DFT results

Crystal & Theory & Minimum bond length from adsorbed-species silicon to surface tungsten [angstrom] & Minimum bond length from adsorbed-species fluorine to surface tungsten [angstrom] & max. C-Si bond length (adsorbate) [angstrom] & Intra-adsorbate Si–F bond length [angstrom] \\
\hline
adsorbed SiF(CH3)2 on W(110) & rev-vdW-DF2 & 2.56 & 2.33 & 1.91 & 1.73 \\